First-principles data

Within SevenNet-l3i5 (machine-learned potential), rhombohedral FeIr4 [#166] (remark: without LO-TO splitting) is found to have a top zone-centre optical mode of 353 cm-1.
Within DFT-PBEsol, MgCuAl [Imma] (at 10 GPa) (remark: without LO-TO splitting) is found to have a top zone-centre optical mode of 507 cm-1.
Within DFT-HSE06, Hf3Ga5 [Pmmm] (remark: without LO-TO splitting) is found to have a top zone-centre optical mode of 217 cm-1.
rhombohedral Zn2GaAl3O8 [#166] (+2.4% (0001) biaxial strain) was studied in DFT-PBEsol (remark: without LO-TO splitting), where its top zone-centre optical mode equals 702 cm-1.